When the initial uptake of bis(ethylcyclopentadienyl)ruthenium after the inhibitor acetylacetone (enol) (100 Pa; a layer with a one-molecule gap in each cell wherever it stays) on wurtzite CoO(0001) with 5.7 bridging OH per nm² (a model of cobalt's native oxide) versus methylated amorphous SiO2 (a model of SiOCH), with 2.8 Si-CH3 and 1.4 OH per nm² (precursor at 10 Pa) is calculated with transition-state theory on r2SCAN+rVV10 (no better than guessing on published processes) (remark: this method missed its lab check on sticking probabilities; first steps on ideal surfaces, not a film's selectivity; one patch of a glass that a learned potential made; the limits are for a further step that takes 1 s or no time; the slab may have a lower form; this approach missed its lab check on selectivity; uptake on SiOCH may be too high; uptake on oxidised Co is rough), the lower limit of log10 of the uptake rate on oxidised Co over that on SiOCH (150 °C) is 4.4 and the upper limit of log10 of the uptake rate on oxidised Co over that on SiOCH (150 °C) is 8.3.